Calculated properties

When CrFeF₆ (P312, #149) is calculated with r2SCAN+U, the energy of formation is -2.82 eV/atom. When AlBe₃Co₄ (Im-3m, #229) is calculated with r²SCAN, the shear modulus is 137 GPa and the Young's modulus is 336 GPa.